Relaxed structures from a DFT study of these cases:
- cleavage on the (0001) plane of Ti5Si3 (P63/mcm); Mn5Si3-type structure
- the (0001) surface of Ti5Si3 (P63/mcm); Mn5Si3-type structure, cut between atomic planes 1.28 Å apart, with Ti outermost on one side and Ti and Si on the other

They can include metastable forms, forms that only their symmetry keeps from distorting, and reference structures, such as a clean host or a free molecule. Many lattices were held, and may come from another functional. Learned potentials proposed many of the starting structures, and made any amorphous part.

A slab (18 Si and 30 Ti atoms), relaxed in r2SCAN with the first 16 atoms held:
48
Lattice="7.4459 0 0 3.7229 6.4483 0 0 0 26.6" pbc="T T F"
Si 2.918 0 11.361
Ti 5.579 0 11.361
Ti 0.934 1.617 11.361
Si 5.987 2.527 11.361
Si 2.264 3.921 11.361
Ti 4.657 4.831 11.361
Ti 3.723 2.149 12.638
Ti 7.446 4.299 12.638
Ti 1.867 0 13.916
Si 4.528 0 13.916
Ti 6.512 1.617 13.916
Si 1.459 2.527 13.916
Si 5.182 3.921 13.916
Ti 2.789 4.831 13.916
Ti 3.723 2.149 15.194
Ti 7.446 4.299 15.194
Si 2.864 0 6.25
Si 6.014 2.48 6.25
Si 2.291 3.968 6.25
Ti 5.542 0 6.44
Ti 0.952 1.648 6.44
Ti 4.675 4.8 6.44
Ti 3.723 2.149 7.368
Ti 7.446 4.299 7.368
Ti 1.849 0 8.83
Si 4.498 0 8.822
Ti 6.521 1.601 8.83
Si 1.474 2.553 8.822
Si 5.197 3.896 8.822
Ti 2.798 4.847 8.83
Ti 3.723 2.149 10.087
Ti 7.446 4.299 10.087
Si 2.921 0 16.434
Si 5.985 2.53 16.434
Si 2.262 3.919 16.434
Ti 5.582 0 16.487
Ti 0.932 1.614 16.487
Ti 4.655 4.834 16.487
Ti 3.723 2.149 17.792
Ti 7.446 4.299 17.792
Ti 1.897 0 18.85
Ti 6.497 1.643 18.85
Ti 2.774 4.805 18.85
Si 4.527 0 19.143
Si 1.459 2.528 19.143
Si 5.182 3.92 19.143
Ti 3.723 2.149 20.291
Ti 7.446 4.299 20.291

A slab (18 Si and 30 Ti atoms), relaxed in r2SCAN with the first 14 atoms held:
48
Lattice="7.4459 0 0 3.7229 6.4483 0 0 0 27.8" pbc="T T F"
Si 2.918 0 12.638
Ti 5.579 0 12.638
Ti 0.934 1.617 12.638
Si 5.987 2.527 12.638
Si 2.264 3.921 12.638
Ti 4.657 4.831 12.638
Ti 3.723 2.149 13.916
Ti 7.446 4.299 13.916
Ti 1.867 0 15.194
Si 4.528 0 15.194
Ti 6.512 1.617 15.194
Si 1.459 2.527 15.194
Si 5.182 3.921 15.194
Ti 2.789 4.831 15.194
Ti 3.723 2.149 6.316
Si 2.9 0.006 7.437
Si 5.991 2.508 7.437
Si 2.279 3.934 7.437
Ti 5.556 0.013 7.722
Ti 0.956 1.63 7.722
Ti 4.656 4.805 7.722
Ti 7.446 4.299 8.634
Ti 3.723 2.149 8.798
Ti 1.865 0.008 10.068
Ti 6.507 1.611 10.068
Si 8.893 2.551 10.114
Si 5.208 3.92 10.114
Ti 2.797 4.829 10.068
Si 8.236 6.426 10.114
Ti 3.723 2.149 11.359
Ti 7.446 4.299 11.367
Ti 3.723 2.149 16.464
Ti 7.446 4.299 16.473
Si 2.933 0.022 17.718
Si 5.961 2.529 17.718
Si 2.276 3.898 17.718
Ti 8.372 1.619 17.764
Ti 4.662 4.837 17.764
Ti 9.304 6.441 17.764
Ti 7.446 4.299 19.033
Ti 3.723 2.149 19.198
Ti 6.513 1.643 20.11
Ti 10.213 4.819 20.11
Ti 5.612 6.435 20.11
Si 8.89 2.514 20.395
Si 5.178 3.94 20.395
Si 8.269 6.442 20.395
Ti 7.446 4.299 21.515

A slab (18 Si and 30 Ti atoms), relaxed in r2SCAN with the first 10 atoms held:
48
Lattice="7.4459 0 0 3.7229 6.4483 0 0 0 27.8" pbc="T T F"
Ti 3.723 2.149 12.638
Ti 7.446 4.299 12.638
Si 2.918 0 13.916
Ti 5.579 0 13.916
Ti 0.934 1.617 13.916
Si 5.987 2.527 13.916
Si 2.264 3.921 13.916
Ti 4.657 4.831 13.916
Ti 3.723 2.149 15.194
Ti 7.446 4.299 15.194
Ti 6.565 1.583 6.424
Si 8.913 2.589 6.384
Si 5.19 3.859 6.384
Ti 2.843 4.865 6.424
Ti 1.41 0 6.584
Ti 3.748 1.981 7.394
Ti 7.471 4.467 7.394
Si 5.957 2.58 8.729
Si 2.234 3.868 8.729
Si 2.889 0 8.822
Ti 5.625 0 8.783
Ti 8.337 1.618 8.888
Ti 4.614 4.831 8.888
Ti 3.716 2.152 10.066
Ti 7.439 4.297 10.066
Si 4.524 0 11.349
Ti 6.511 1.618 11.343
Ti 10.234 4.83 11.343
Ti 1.857 0 11.367
Si 8.903 2.529 11.375
Si 5.18 3.919 11.375
Si 8.9 2.532 16.436
Si 5.177 3.916 16.436
Ti 1.855 0 16.492
Si 4.518 0 16.47
Ti 6.508 1.621 16.496
Ti 10.231 4.828 16.496
Ti 3.699 2.138 17.798
Ti 7.422 4.31 17.798
Ti 8.389 1.665 18.829
Ti 4.666 4.784 18.829
Ti 5.507 0 18.988
Si 5.97 2.526 19.133
Si 9.693 3.923 19.133
Si 2.869 0 19.242
Ti 3.756 2.253 20.421
Ti 7.479 4.195 20.421
Si 4.162 0 21.295

A slab (18 Si and 30 Ti atoms), relaxed in r2SCAN with the first 10 atoms held:
48
Lattice="7.4459 0 0 3.7229 6.4483 0 0 0 27.8" pbc="T T F"
Ti 3.723 2.149 12.638
Ti 7.446 4.299 12.638
Si 2.918 0 13.916
Ti 5.579 0 13.916
Ti 0.934 1.617 13.916
Si 5.987 2.527 13.916
Si 2.264 3.921 13.916
Ti 4.657 4.831 13.916
Ti 3.723 2.149 15.194
Ti 7.446 4.299 15.194
Ti 6.564 1.582 6.42
Si 8.91 2.589 6.384
Si 5.187 3.859 6.384
Ti 2.841 4.866 6.42
Ti 1.411 0 6.582
Ti 3.744 1.981 7.395
Ti 7.467 4.467 7.395
Si 5.954 2.58 8.726
Si 9.676 3.869 8.726
Si 2.886 0 8.824
Ti 5.618 0 8.781
Ti 8.333 1.617 8.888
Ti 4.61 4.831 8.888
Ti 3.713 2.155 10.064
Ti 7.436 4.294 10.064
Si 4.522 0 11.344
Ti 6.507 1.618 11.346
Ti 10.23 4.831 11.346
Ti 1.856 0 11.367
Si 8.901 2.529 11.376
Si 5.178 3.919 11.376
Ti 1.829 0 16.411
Si 1.459 2.519 16.43
Si 5.182 3.929 16.43
Si 4.5 0 16.501
Ti 6.501 1.619 16.515
Ti 10.224 4.83 16.515
Ti 3.733 2.215 17.795
Ti 7.456 4.233 17.795
Si 3.019 0 18.771
Ti 5.615 0 18.89
Ti 0.98 1.583 18.902
Ti 4.703 4.865 18.902
Si 5.97 2.529 19.271
Si 9.692 3.919 19.271
Ti 3.591 1.927 20.353
Ti 7.313 4.521 20.353
Si 1.825 0 20.806

A slab (18 Si and 30 Ti atoms, net moment 8.7 μB), relaxed in r2SCAN with the first 16 atoms held:
48
Lattice="7.4459 0 0 3.7229 6.4483 0 0 0 26.6" pbc="T T F"
Si 2.918 0 11.361
Ti 5.579 0 11.361
Ti 0.934 1.618 11.361
Si 5.987 2.527 11.361
Si 2.264 3.922 11.361
Ti 4.657 4.832 11.361
Ti 3.723 2.15 12.638
Ti 7.446 4.299 12.638
Ti 1.867 0 13.916
Si 4.528 0 13.916
Ti 6.512 1.618 13.916
Si 1.459 2.527 13.916
Si 5.182 3.922 13.916
Ti 2.789 4.832 13.916
Ti 3.723 2.15 15.194
Ti 7.446 4.299 15.194
Si 6.002 2.5 6.246
Si 9.725 3.949 6.246
Si 2.887 0 6.251
Ti 5.583 0 6.423
Ti 0.929 1.61 6.427
Ti 4.652 4.839 6.427
Ti 3.723 2.152 7.359
Ti 7.446 4.297 7.359
Ti 1.848 0 8.83
Si 4.502 0 8.809
Ti 6.52 1.602 8.827
Si 1.471 2.549 8.811
Si 5.194 3.9 8.811
Ti 10.243 4.847 8.827
Ti 3.722 2.149 10.085
Ti 7.445 4.3 10.085
Si 2.926 0 16.449
Si 5.984 2.533 16.445
Si 2.262 3.916 16.445
Ti 5.585 0 16.474
Ti 0.932 1.614 16.479
Ti 4.655 4.835 16.479
Ti 3.724 2.153 17.796
Ti 7.447 4.296 17.796
Ti 1.884 0 18.895
Ti 6.506 1.629 18.891
Ti 2.783 4.82 18.891
Si 4.536 0 19.085
Si 1.456 2.521 19.098
Si 5.179 3.928 19.098
Ti 3.726 2.143 20.308
Ti 7.449 4.306 20.308
